With PBEsol, we obtain for KGdSn2O6 (P4/mmm) a magnetic moment per atom of 0.70 μ_B/atom.
Calculations on Co2CuAl2 (R-3m) (-3.6% biaxial strain in the (0001) plane, other dimensions held) with PBE (remark: doubtful) yield a magnetic moment per atom of 0.40 μ_B/atom.
Calculations on MnTe2 (No. 205) with r²SCAN yield a magnetic moment per atom of 1.13 μ_B/atom.
Calculations on La2RuAlO6 (No. 123) (at 12 GPa) with rev-vdW-DF2 yield a magnetic moment per atom of 0.00 μ_B/atom.
Calculations on a two-dimensional structure of FeI2 with PBEsol yield a magnetic moment per atom of 1.33 μ_B/atom.
Calculations on Fe2BSb (No. 4) with PBE yield a magnetic moment per atom of 0.91 μ_B/atom.
Calculations on Pb2SbVO6 (No. 38) with PBEsol yield a magnetic moment per atom of 0.14 μ_B/atom.
With LDA, we obtain for VFe2Co (No. 123) (+1.5% uniaxial strain along [100]) (remark: doubtful) a magnetic moment per atom of 1.08 μ_B/atom.
Calculations on Ba2RuNbO6 (P4/mmm) (+1% uniaxial strain along [110]) with LDA yield a magnetic moment per atom of 0.06 μ_B/atom.
Calculations on LiYMnO4 (No. 62) with PBE+U yield a magnetic moment per atom of 0.43 μ_B/atom.
Calculations on V4W4SnSi3 (P-43m) with vdW-DF-cx yield a magnetic moment per atom of 0.29 μ_B/atom.
Calculations on Mg14CuCoO16 (No. 123) with LDA yield a magnetic moment per atom of 0.01 μ_B/atom.